formula & symmetry & system & method & result \\
\hline
ordered BiSbSe$_{1.5}$Te$_{1.5}$ & - & neutral Sb antisite on the Te site (3-fold site) in a sheet, 20-atom simulation cell & LAK & total spin magnetic moment of the cell 1 μB; largest on-site spin moment 0.152 μB \\
monoclinic ThLi$_2$K$_2$S$_4$(010) surface & C2/m & film 4.1 angstroms in thickness & PBEsol & EA 2.04 eV \\